KIrV2O8 (space group C2/m) | DFT-r2SCAN | density of states at the Fermi level with spin-orbit coupling: 0.18 per eV per atom | cohesive energy with SOC: 5.27 eV atom⁻¹
TaCr3S8 (space group R-3m) | DFT-r2SCAN | density of states at the Fermi level with spin-orbit coupling: 0.54 per eV per atom | cohesive energy with SOC: 4.34 eV atom⁻¹
Ba2Pt2Ga3Sn (space group Cm) | DFT-r2SCAN | density of states at the Fermi level with spin-orbit coupling: 0.51 per eV per atom
Pt8Zr (space group I4/mmm) | DFT-r2SCAN | density of states at the Fermi level with spin-orbit coupling: 0.90 per eV per atom | cohesive energy with SOC: 5.72 eV atom⁻¹
Al2Pd8Hf (space group Immm) | DFT-r2SCAN | density of states at the Fermi level with spin-orbit coupling: 0.34 per eV per atom
Mn3Cu2CsTe6 (space group C2/m) | r2SCAN+rVV10 | density of states at the Fermi level with spin-orbit coupling: 0.40 per eV per atom
InHg2Au2PdLa3 (space group Amm2) | DFT-r2SCAN | density of states at the Fermi level with spin-orbit coupling: 0.65 per eV per atom
BiSn2In (space group P4/mmm) | r2SCAN+rVV10 | density of states at the Fermi level with spin-orbit coupling: 0.36 per eV per atom
Au2Sr8N (space group C2/m) | r2SCAN+rVV10 | density of states at the Fermi level with spin-orbit coupling: 0.63 per eV per atom
IrNi4V (space group C2/m) | DFT-r2SCAN | density of states at the Fermi level with spin-orbit coupling: 0.98 per eV per atom | cohesive energy with SOC: 5.05 eV atom⁻¹
TiCaSb (space group P4/nmm) | DFT-r2SCAN | density of states at the Fermi level with spin-orbit coupling: 0.15 per eV per atom
SnInPd2Ba (space group P4/nmm) | DFT-r2SCAN | density of states at the Fermi level with spin-orbit coupling: 0.64 per eV per atom